Calculated properties

RuAl2 in I4/mmm, No. 139, substitutional Zr impurity at the Ru site (ZrRu), 1 in 9; TPSS (remark: doubtful: it includes the strain energy of another functional's geometry); substitution energy: 3.21 eV